Calculated properties

[r2SCAN on HSE06 geometries] wurtzite AlN in P63mc, Mg on Al's site next to O on N's site, charge +1, spin 1/2, about Cs symmetry, nucleus: Al with 4 N at 1.89 Å, 2.89 Å from the atom with the most spin: quadrupole coupling eQVzz/h of ²⁷Al = 1.15 MHz, net spin on the atom (in its Voronoi cell) = -0.004 electrons
[DD-PBE0 on HSE06 geometries] α-Al₂O₃, complex of silicon substituting for aluminum and carbon substituting for aluminum, charge +1, spin 1/2, about C3 symmetry, nucleus: Al with 6 O at 1.88 to 1.96 Å, 2.76 Å from the atom with the most spin: quadrupole coupling eQVzz/h of ²⁷Al = 1.84 MHz, net spin on the atom (in its Voronoi cell) = 0.010 electrons